Computed values

formula & space group & system & theory & result \\
\hline
VRuSi & I4mm, tetragonal & at the lattice parameters of MoRuSi & r2SCAN & resistivity–mean free path product in the basal plane 13.61 10⁻¹⁶ Ω m²; (ρλ)_c 7.917 10⁻¹⁶ Ω m² \\
ordered AlTe$_{0.25}$S$_{0.75}$ & Cm, monoclinic & - & TASK & average electron effective mass 0.63 mₑ \\